{"formula": "cubic Zr4Ru7P6", "sg": "Im-3m", "xc": "r²SCAN", "absorption of a small sphere in water (400 to 700 nm) [μm²/μm³]": 7.5, "absorption of a small sphere in water (700 to 1350 nm) [μm²/μm³]": 2.6}